the gas-phase dissociative ionization e⁻ + W(NtBu) → W⁺ + NtBu + 2 e⁻ was studied in B2GP-PLYP-D3(BJ)//ωB97X-D3(BJ) (remark: not checked against measurements; spin-contaminated), where its thermochemical threshold energy at 0 K equals 13.35 eV.
the gas-phase ion-pair formation e⁻ + Ti(OMe)4 → Ti(OMe)3⁺ + OCH3⁻ + e⁻ was studied in ωB97M-V//ωB97X-D3(BJ) (remark: not checked against measurements), where its thermochemical threshold energy at 0 K equals 9.12 eV.
Within PBE0-D3(BJ)//ωB97X-D3(BJ), the gas-phase dissociative ionization e⁻ + SiH3(OPh) → SiH2(OPh) + H⁺ + 2 e⁻ (remark: not checked against measurements) is found to have a thermochemical threshold energy at 0 K of 17.36 eV.
the gas-phase dissociative ionization e⁻ + i-C4H10 → iPr + CH3⁺ + 2 e⁻ (parent molecule: isobutane) was studied in r²SCAN-D4//ωB97X-D3(BJ), where its thermochemical threshold energy at 0 K equals 13.43 eV.
Within CCSD(T)//ωB97X-D3(BJ), the gas-phase dissociative electron attachment e⁻ + ZrEtCl2 → ZrCl2 + C2H5⁻ (remark: not checked against measurements) is found to have a thermochemical threshold energy at 0 K of 3.26 eV.
Within r²SCAN-D4//ωB97X-D3(BJ), the Cl⁻ + SiCl2(OSiH3)⁺ ion-pair channel of gas-phase SiCl3(OSiH3) under electron impact (remark: not checked against measurements) is found to have a thermochemical threshold energy at 0 K of 8.54 eV.
Within r²SCAN-D4//ωB97X-D3(BJ), the gas-phase dissociative ionization e⁻ + HiPr-fmd → (CH3)2CHNCHNH + iPr⁺ + 2 e⁻ (parent molecule: N,N'-diisopropylformamidine) is found to have a thermochemical threshold energy at 0 K of 10.47 eV.
O atom elimination from RuOCl4 upon gas-phase electron capture to leave the RuCl4⁻ anion was studied in r²SCAN-D4//ωB97X-D3(BJ) (remark: not checked against measurements), where its thermochemical threshold energy at 0 K equals -0.37 eV.
the electron-induced cleavage of a free Ru(C2H4)(CO)2 molecule into neutral Ru(CO)2, the C2H4⁺ fragment ion and 2 outgoing electrons was studied in B2GP-PLYP-D3(BJ)//ωB97X-D3(BJ) (remark: not checked against measurements), where its thermochemical threshold energy at 0 K equals 11.93 eV.
Within PBE0-D3(BJ)//ωB97X-D3(BJ), the gas-phase dissociative ionization e⁻ + GaMe(PH3) → Ga(PH3) + CH3⁺ + 2 e⁻ (remark: not checked against measurements) is found to have a thermochemical threshold energy at 0 K of 12.42 eV.
Within CCSD(T)//ωB97X-D3(BJ), the gas-phase dissociative ionization e⁻ + SiBr(OMe)2 → SiBr(OMe)⁺ + OCH3 + 2 e⁻ (remark: not checked against measurements) is found to have a thermochemical threshold energy at 0 K of 11.90 eV.
the gas-phase dissociative ionization e⁻ + ZnHPh → ZnPh + H⁺ + 2 e⁻ was studied in ωB97M-V//ωB97X-D3(BJ) (remark: not checked against measurements), where its thermochemical threshold energy at 0 K equals 16.85 eV.
dissociative electron attachment to gas-phase SbHCl2 yielding H⁻ and SbCl2 was studied in ωB97M-V//ωB97X-D3(BJ) (remark: not checked against measurements), where its thermochemical threshold energy at 0 K equals 1.81 eV.
Within B2GP-PLYP-D3(BJ)//ωB97X-D3(BJ), the gas-phase dissociative ionization e⁻ + ZnH(vinyl) → ZnH⁺ + C2H3 + 2 e⁻ (remark: not checked against measurements) is found to have a thermochemical threshold energy at 0 K of 11.32 eV.
Within PBE0-D3(BJ)//ωB97X-D3(BJ), the gas-phase dissociative electron attachment e⁻ + TaMeCl3 → TaCl3⁻ + CH3 (remark: not checked against measurements; a ground state's spin is unsure) is found to have a thermochemical threshold energy at 0 K of 1.46 eV.
the gas-phase dissociative ionization e⁻ + GeEt3Cl → GeEt2Cl + C2H5⁺ + 2 e⁻ was studied in r²SCAN-D4//ωB97X-D3(BJ) (remark: not checked against measurements), where its thermochemical threshold energy at 0 K equals 11.22 eV.
Within ωB97M-V//ωB97X-D3(BJ), the gas-phase dissociative ionization e⁻ + NiF(acac) → Ni(acac)⁺ + F + 2 e⁻ (acac: acetylacetonato) (remark: not checked against measurements) is found to have a thermochemical threshold energy at 0 K of 11.87 eV.
the gas-phase ion-pair formation e⁻ + TeH(iPr) → Te(iPr)⁺ + H⁻ + e⁻ was studied in PBE0-D3(BJ)//ωB97X-D3(BJ) (remark: not checked against measurements), where its thermochemical threshold energy at 0 K equals 10.10 eV.
the dissociative (e,2e) reaction of gas-phase CF2ClBr leading to neutral CFClBr and the F⁺ ion was studied in CCSD(T)//ωB97X-D3(BJ), where its thermochemical threshold energy at 0 K equals 22.19 eV.
Within PBE0-D3(BJ)//ωB97X-D3(BJ), the gas-phase dissociative electron attachment e⁻ + ZrF4(SMe2) → ZrF3(SMe2)⁻ + F (remark: not checked against measurements; a ground state's spin is unsure) is found to have a thermochemical threshold energy at 0 K of 6.22 eV.
Within ωB97M-V//ωB97X-D3(BJ), the gas-phase dissociative electron attachment e⁻ + ReH4 → ReH3 + H⁻ (remark: not checked against measurements; a ground state's spin is unsure) is found to have a thermochemical threshold energy at 0 K of 2.08 eV.
the gas-phase dissociative ionization e⁻ + MoCp(CO)2 → Mo(CO)2 + Cp⁺ + 2 e⁻ was studied in PBE0-D3(BJ)//ωB97X-D3(BJ) (remark: not checked against measurements; a ground state's spin is unsure), where its thermochemical threshold energy at 0 K equals 12.56 eV.
Within PBE0-D3(BJ)//ωB97X-D3(BJ), dissociative ionization of gas-phase ZnBr2 by electron impact to give ZnBr⁺ + Br + 2e⁻ (remark: not checked against measurements) is found to have a thermochemical threshold energy at 0 K of 12.51 eV.
Within ωB97M-V//ωB97X-D3(BJ), the dissociative (e,2e) reaction of gas-phase La(SiH3)Cl2 leading to neutral La(SiH3)Cl and the Cl⁺ ion (remark: not checked against measurements) is found to have a thermochemical threshold energy at 0 K of 18.37 eV.